First-principles data

* a single C adatom on Au(100): r²SCAN+rVV10 shortest distance to an Au atom at the most stable adsorption site 2.14 Å, zad − z_top(clean) at the lowest-energy site 0.16 Å, Bader charge at the lowest-energy site -0.46 e, unsigned Hirshfeld spin moment of the adatom in its ground-state adsorption site 0.00 Bohr magnetons